According to RPBE, Cu diffusion along the coincidence interface of Ru(0001) with N-terminated WC-type TaN(0001) (16:13 heterointerface supercell, azimuthal angle 13.9°, misfit strain of 2.2% and 2.2% accommodated in TaN) (remark: the same calculation in r2SCAN missed its lab check; an idealized interface; not relaxed in its magnetic state) has an activation energy for diffusion along [2-1-10] (including any defect formation energy) of 2.34 eV, an activation energy for diffusion along [01-10] (including any defect formation energy) of 2.34 eV, a minimum activation energy over directions, referenced to bulk diffusion of -2.10 eV and a lowest grain-boundary diffusion activation energy relative to bulk, including the segregation energy of -2.94 eV. According to rev-vdW-DF2, the reaction SiCl* + H* → HCl* + Si* on Si/Ti-terminated Ti5Si3(0001) (remark: this method missed its lab check; the program warned about an electronic state; only an estimate, as no saddle converged) has an activation barrier from reactants adsorbed at infinite separation of 2.27 eV. According to r2SCAN meta-GGA, an O atom (bonded to 3 In and 1 Zn; 3.00 Å from the defect) at an O vacancy (charge +2; the missing O was bonded to 2 In and 2 Zn; nearest metals Zn at 2.1 Å, Zn at 2.5 Å, In at 2.5 Å, Zn at 2.9 Å and In at 2.9 Å) in In-Zn-O in the amorphous phase (In:Zn at. ratio 1:3) (remark: such values missed their lab check; a learned potential made the glass; includes a lasting rearrangement of the glass) has a C_Q(¹⁷O) of 2.57 MHz and an EFG asymmetry parameter η of 0.42. According to r2SCAN+rVV10, the reaction Si-O + H2S → Si-SH + H-O of one molecule with one Si-O bond in fluorosilicate glass (SiOF) with 7% F (modelled as Si36F8O68) (at one 1.62 Å bond picked as typical, with the attacked Si bonded to 4 O, and the leaving O to 2 Si at an angle of 142° to the bond, before the molecule comes) (remark: the glass is a bond-switching model) has a Bader atomic charge Q of the attacked silicon centre of 3.28 e and a Bader charge of the leaving oxygen of -1.63 e. According to ωB97X-D3(BJ), gaseous SbCl3(OMe2) (name: trichloro(dimethyl ether)antimony) has a Hirshfeld charge on Sb of 0.47 e, a lowest Cl Hirshfeld atomic charge of -0.22 e, a highest Hirshfeld charge on any Cl atom of -0.18 e and a Hirshfeld partial charge on the dimethyl ether ligand of 0.10 e. According to r2SCAN meta-GGA, interstitial Bi in amorphous Ti47N33O20 (largest interstitial voids as initial sites, relaxed, arithmetic mean over sites) (remark: this method missed its lab check; a learned potential made the glass; other atoms move most in some hops; single hops understate the barrier to diffusion) has an E_m of the easiest single hop of 2.54 eV and a transition-state solution energy for the easiest hop, relative to bulk bismuth of 4.49 eV. At the HSE06 hybrid DFT level, N on O's site in hexagonal La2O3 (space group P-3m1) (net spin 0 μB at charge +1 and 1 μB at charge 0, in a metastable form at charge +1) (remark: one charge is never the lowest (negative U); a lower electronic state was found; the host also self-traps holes; such barriers missed their lab check, and real ones can be far lower) shows a hole capture barrier E_b (classical, CCD, initial charge state q = 0) of 0.13 eV and a Marcus barrier height for hole trapping at the defect with charge 0 of 0.13 eV. At the DD-r2SCAN level, P on Si's site next to a vacancy of Si in 4H-SiC (space group P63mc) (on the hexagonal site of Si and the quasi-cubic site of Si, net spin 2 μB at charge -1 and 1 μB at charge -2) shows a double acceptor level (2-/-) above E_v of 2.49 eV and a double acceptor level (2-/-) below E_c of 1.01 eV.